DFT results

We ran B3LYP-D4/C-PCM with 12 explicit outer waters on [MnCl3(OH)]²⁻ in aqueous solution (tetrahedral, sextet) and found that its mean bond length ⟨Mn–Cl⟩ is 2.423 angstrom, its mean manganese–oxygen distance for coordinated OH⁻ is 2.008 angstrom, its n_HB donated to outer-shell waters is 1 and its number of hydrogen bonds accepted from outer-sphere water molecules is 8.